According to GGA-PBEsol, Ga$_{4}$BSb$_{5}$ (space group #160) has a compression modulus of 58 GPa. Experimentally, AlTi3 (P63/mmc) has a band gap of 0 eV (metallic, no gap). At the PBEsol+SOC level, AlTi$_{3}$ (space group #69) shows a computed band gap of 0.00 eV. At the PBEsol+D3 level, Ga2S2Se (space group Imm2) (remark: doubtful: it includes the strain energy of another functional's geometry) shows a heat of formation of -0.68 eV/atom. At the GGA-PBEsol level, TaLuN$_{2}$ (space group #194) shows a density of states within about 0.2 eV of the Fermi energy of 0.024 states/eV per atom. At the WC level, InAu$_{5}$Sb (space group #123) shows a density of states within about 0.2 eV of the Fermi energy of 0.325 states/eV per atom. According to SCAN+rVV10, WTiS$_{2}$Se$_{2}$ (space group #8) (remark: doubtful: it includes the strain energy of another functional's geometry) has a heat of formation of -0.92 eV/atom. According to r²SCAN+D3(BJ), Bi$_{2}$GaInS$_{2}$ (space group #8) (shear strain of +1.12% between the [001] and [010] directions) has a ⟨d$_{NN}$⟩ of 2.541 Å, a smallest first-neighbour distance of gallium of 2.365 Å and a longest Ga–neighbour distance in the first coordination sphere of 2.694 Å. According to GGA-PBEsol, AgK$_{5}$O$_{2}$S (space group #123) (remark: without LO-TO splitting) has a top zone-centre optical mode of 550 cm⁻¹.